Y2CuTe (Cmcm)
functional: DFT (LDA)
remark: doubtful: it includes the strain energy of another functional's geometry
ΔE_f: -0.79 eV per atom

Ti4Zn (I4/mmm), neutral Ti-on-Zn antisite, titanium-rich, 25 atoms/cell
functional: MS-PBEl
remark: doubtful: it includes the strain energy of another functional's geometry
formation energy E_f: 0.77 eV

barium disilicide (P6/mmm)
functional: rVV10
electronic DOS in a window of about ±0.4 eV centered on the Fermi energy: 0.567 states/eV per atom

tetragonal perovskite strontium hafnate, Ta atom occupying a Sr lattice site, site fraction 1/8
functional: mBJ
calculated largest eigenvalue gap in the neighborhood of the Fermi level: 3.578 eV
calculated occupied-unoccupied gap: 1.447 eV
experimental value: undoped SrHfO3 (cubic perovskite, Pm-3m): band gap = 6.1 eV

wurtzite magnesium telluride, Pd atom occupying a Mg lattice site, site fraction 1/36
functional: SCAN+rVV10
total magnetic moment per cell: 2 μB
maximum site-projected spin moment: 0.779 μB

YPd6Ga4 (P-6m2), neutral Y-on-Pd antisite (4-fold site), 33-atom supercell, elemental reference states
functional: DFT (r2SCAN)
formation energy E_f: 1.55 eV

SrCo3B2 (P6/mmm), neutral vacant Sr site, 36-atom supercell, elemental reference states
functional: MACE-MPA-0 (machine-learned potential)
formation energy E_f: 0.55 eV

TiSn2PtSe8 (P2/m)
functional: r²SCAN+rVV10
unit cell dimension a: 6.538 Å
b: 3.744 Å
unit-cell parameter c: 11.81 Å

strontium indate (Fd-3m), N atom occupying an O lattice site, site fraction 1/16
functional: r²SCAN+D3(BJ)-ATM
energy of substitution: 5.04 eV

AgAlSSe (I212121)
functional: hybrid DFT (HSE06)
calculated largest eigenvalue gap in the neighborhood of the Fermi level: 2.688 eV
calculated occupied-unoccupied gap: 2.688 eV

ZrV4W (F-43m)
functional: DFT (PBEsol)
electronic DOS in a window of about ±0.4 eV centered on the Fermi energy: 1.263 states/eV per atom

SnGe5(010) (P21/m), 4.1 Å film with H-terminated surfaces
functional: vdW-DF2
ionization potential: 5.21 eV

Y2ZnMnO6 (C2/m)
functional: PBEsol+DMFT
long-time d-shell moment in the paramagnet (maximum over sites): 2.955 μB
largest instantaneous d-shell magnetic moment: 3.159 μB

delafossite silver indium oxide, Ru atom occupying an Ag lattice site, site fraction 1/7
functional: DFT (r2SCAN)
total magnetic moment per cell: 3.074 μB

TaWO4, (100) surface slab, thickness ≈ 8 Å, indexed as {001} in the underlying tetragonal cell, Ru substituted for the outermost Ta
functional: hybrid DFT (HSE06)
maximum site-projected spin moment: 0.625 μB

AlB2 (P6/mmm), (10-11) surface, 10.2 Å film
functional: optB88-vdW
calculated energy gap: 0.00 eV

Ba6AgN (R-3), neutral interstitial B atom, 32-atom supercell, elemental reference states
functional: DFT (PBEsol)
formation energy E_f: -0.02 eV

ScGaAl(100) (Pnma), 9.9 Å thin film
functional: DFT (LDA)
vacuum work function: 2.93 eV

Cd4O2SeS (I-4)
functional: DFT (PBEsol)
modulus of rigidity (Hill average): 15.48 GPa
Young's modulus E in the Hill approximation: 43.54 GPa
ω_max(Γ) of the simulation cell: 425.2 cm^-1
formation energy referenced to the I-42d phases of Cd2OS and Cd2OSe: 2.716 meV/atom
ν_H: 0.406
v_L (polycrystal): 4.062 km s⁻¹

rocksaline MgMoN2, Ca atom occupying a Mo lattice site, site fraction 1/8
functional: r²SCAN50
remark: doubtful: the moment doesn't fit the electron count, so bands are partly filled on this k-mesh
calculated largest eigenvalue gap in the neighborhood of the Fermi level: 0.401 eV
calculated occupied-unoccupied gap: 0.000 eV
total magnetic moment per cell: 2.5 μB
maximum site-projected spin moment: 0.719 μB

Mn3FeB4 (Pm)
functional: DFT (LDA)
electronic DOS in a window of about ±0.4 eV centered on the Fermi energy: 0.685 states/eV per atom
electron spin polarization in an energy window around E_F: -1.94 %
maximum site-projected spin moment: 1.847 μB

In3GaSe4 (P3m1)
functional: PET-OMat-S+D3(BJ) (machine-learned potential)
modulus of rigidity (Hill average): 15.12 GPa
Young's modulus E in the Hill approximation: 38.26 GPa
C11: 66.78 GPa
C12: 21.89 GPa
C13: 11.75 GPa
C33: 35.41 GPa

Mg3HfTi2N6 (C2/m), (010) surface, 9.2 Å film
functional: hybrid DFT (HSE06)
E_vac − E_CBM: 2.87 eV

LaPtGa2, (001) surface slab, thickness t ≈ 9 Å (ordered-cell indices), Sn substitution at the outermost Ga sites
functional: HISS
electronic DOS in a window of about ±0.2 eV centered on the Fermi energy: 0.581 states/eV per atom